r²SCAN+U predicts that strontium iron titanium oxide (Sr3FeTiO7) [Aea2] has a shear modulus μ of 85 GPa and a Young's modulus of 213 GPa. r²SCAN gives hafnium titanium zinc nitride (HfTiZnN) [Cmcm] a shear modulus μ of 114 GPa and a Young's modulus of 280 GPa. r²SCAN predicts that intermetallic Mn6CoOs [Cmmm] has a shear modulus μ of 79 GPa and a Young's modulus of 195 GPa. r²SCAN gives trimanganese carbide (Mn3C) [Pnma] a shear modulus μ of 87 GPa and a Young's modulus of 209 GPa. r²SCAN gives DyCo4B [P6/mmm] a shear modulus μ of 77 GPa and a Young's modulus of 201 GPa. r²SCAN gives rubidium aluminum titanium oxide (RbAlTi3O8) [Cm] a shear modulus μ of 65 GPa and a Young's modulus of 171 GPa. r²SCAN predicts that sodium palladium fluoride (NaPdF3) [P-1] has a shear modulus μ of 15 GPa and a Young's modulus of 41 GPa. r²SCAN predicts that intermetallic LaRhCu [Pnma] has a shear modulus μ of 27 GPa and a Young's modulus of 73 GPa.